Computed values

Task: estimate the PET-OMAD-S (machine-learned potential) result for tetragonal As4 Ga1 In4 Sb1 [I-4m2] (-0.75% biaxial strain in the (001) plane).
Answer: energy relative to the unstrained cell 0.657 meV/atom and mean in-plane stress, positive in tension -0.490 GPa

Q: What does r²SCAN give for B6P2AsSb3 [P3m1] (-1.6% biaxial strain in the (10-10) plane)?
A: The energy relative to the unstrained cell is 8.338 meV/atom and the mean in-plane stress, positive in tension is -5.608 GPa.

Task: estimate the Stillinger-Weber (force field) result for zinc blende ZnS (-0.8% biaxial strain in the (110) plane).
Answer: energy relative to the unstrained cell 0.799 meV/atom and mean in-plane stress, positive in tension -0.834 GPa

Q: What does r²SCAN+rVV10 give for monoclinic B2 Ba2 Cd1 O6 [C2/m] (+1% uniaxial strain along [010])?
A: The energy relative to the unstrained cell is 0.699 meV/atom and the uniaxial stress, positive in tension is 1.672 GPa.